DFT results

* pair of neutral Cl and Pd atoms in vacuum, zero of energy at infinitely separated atoms, lowest electronic state obtained: scalar-relativistic r2SCAN (remark: not checked against measurements) V(r = 1.2 Å) 40.51 eV, V(r = 1.3 Å) 24.85 eV, V(r = 1.4 Å) 14.68 eV, V(r = 1.5 Å) 7.994 eV, V(r = 1.6 Å) 3.627 eV, V(r = 1.8 Å) -0.951 eV
* an isolated pair of neutral B and Se atoms, lowest electronic state found, relative to the separate atoms: scalar-relativistic Hartree-Fock (remark: not checked against measurements) V(r = 0.1 Å) 11784.7 eV, V(r = 0.125 Å) 8152.5 eV, V(r = 0.15 Å) 5883.0 eV, V(r = 0.2 Å) 3351.3 eV, V(r = 0.25 Å) 2107.4 eV, V(r = 0.3 Å) 1433.7 eV
* pair of neutral H and Lu atoms in vacuum, zero of energy at infinitely separated atoms, lowest electronic state obtained: scalar-relativistic CCSD(T) (remark: not checked against measurements) V(r = 0.07 Å) 7824.6 eV, V(r = 0.1 Å) 4465.9 eV, V(r = 0.125 Å) 3067.8 eV, V(r = 0.15 Å) 2210.1 eV, V(r = 0.2 Å) 1239.0 eV, V(r = 0.25 Å) 748.4 eV
* pair of neutral I and W atoms in vacuum, zero of energy at infinitely separated atoms, lowest electronic state obtained: scalar-relativistic r2SCAN (remark: not checked against measurements) V(r = 0.4 Å) 8448.0 eV, V(r = 0.45 Å) 5843.2 eV, V(r = 0.5 Å) 4177.7 eV, V(r = 0.6 Å) 2293.9 eV, V(r = 0.7 Å) 1315.6 eV, V(r = 0.8 Å) 780.2 eV